DFT results

Task: estimate the DFT-HSE06 result for an N vacancy near the interface of Si<sub>3</sub>N<sub>4</sub> on the polar faces of Al<sub>0.25</sub>Ga<sub>0.75</sub>N (0.8 Å into the Al<sub>0.25</sub>Ga<sub>0.75</sub>N from interface 2 (N-face (000-1) Al<sub>0.25</sub>Ga<sub>0.75</sub>N against Si<sub>3</sub>N<sub>4</sub>), site bonded to 3 Ga + 1 Si) (remark: one site in one model; one charge is only metastable; this method missed its lab check).
Answer: ε(-1/-2) − E<sub>VBM</sub>, Al<sub>0.25</sub>Ga<sub>0.75</sub>N 4.24 eV, thermodynamic transition level (-1/-2), energy below the conduction band edge of Al<sub>0.25</sub>Ga<sub>0.75</sub>N -0.52 eV, (-1/-2) charge transition level above the VBM of amorphous Si<sub>3</sub>N<sub>4</sub> 3.76 eV and trap depth below the conduction band of amorphous Si<sub>3</sub>N<sub>4</sub>, -1/-2 transition 0.69 eV

Q: What does DFT-r2SCAN give for oxygen vacancy (V_O) in the vicinity of the Al<sub>2</sub>O<sub>3</sub>/Al<sub>0.25</sub>Ga<sub>0.75</sub>N(0001) interface (3.6 Å inside the a-Al<sub>2</sub>O<sub>3</sub> layer, measured from interface 1 with the Ga-face (0001) of Al<sub>0.25</sub>Ga<sub>0.75</sub>N, site bonded to 3 Al atoms) (remark: one site in one model; a metastable level in HSE06; includes a wider rearrangement of the stack; not converged with the cell's size; a lower structure may be missing; the same calculation in HSE06 missed its lab check)?
A: The ε(+2/+1) − E<sub>VBM</sub>, Al<sub>0.25</sub>Ga<sub>0.75</sub>N is 2.44 eV.